First-principles data

The initial uptake of tricarbonyl(trimethylenemethane)ruthenium after the inhibitor aniline (100 Pa; a layer with a one-molecule gap in each cell wherever it stays) on clean W(110) vs. amorphous SiO2 with 4.1 OH/nm² (precursor pressure of 10 Pa) was studied in transition-state theory on optB88-vdW//r2SCAN+rVV10 (no better than guessing on published processes) (remark: r2SCAN+rVV10 missed its lab check on sticking probabilities; first steps on ideal surfaces, not a film's selectivity; one patch of a glass that a learned potential made; the limits are for a further step that takes 1 s or no time; the reference surface relaxed to a lower form; the slab has a lower form; this approach missed its lab check on selectivity; uptake on W(110) may be too high), where its lower bound on log10 of the ratio of uptake rates, W(110) to SiO2, at 250 °C equals 4.7, its lower bound on log10 of the ratio of uptake rates, W(110) to SiO2, at 350 °C equals 4.8, its upper bound on log10 of the uptake-rate ratio, W(110) to SiO2, at 250 °C equals 6.9 and its upper bound on log10 of the uptake-rate ratio, W(110) to SiO2, at 350 °C equals 8.7.